Calculated properties

PBEsol gives orthorhombic ordered Sn₀.₃Si₀.₇ in Imm2 (fixed Ge₃Si₇ cell) a mean nearest-neighbour (NN) spacing of 2.323 Å and a ⟨d_NN⟩ (Sn site, 4-fold coordination) of 2.469 Å. PBEsol gives gamma-dicalcium silicate (under biaxial strain of +2% in the (100) plane, other dimensions fixed) a mean nearest-neighbour (NN) spacing of 1.845 Å, a smallest first-neighbour distance of silicon of 1.647 Å and a largest Si–ligand distance in the first coordination shell of 1.672 Å. PBE gives MoZrN2 in Pnnm (on the lattice of MoRuN2) a mean nearest-neighbour (NN) spacing of 2.152 Å and a ⟨d_NN⟩ (Zr site, 6-fold coordination) of 2.170 Å. PBEsol predicts that monoclinic C1 N5 Ti6 in P2/m (under biaxial strain of +2.4% in the (001) plane, other dimensions fixed) has a mean nearest-neighbour (NN) spacing of 2.134 Å, a smallest first-neighbour distance of nitrogen of 2.131 Å and a largest N–ligand distance in the first coordination shell of 2.169 Å.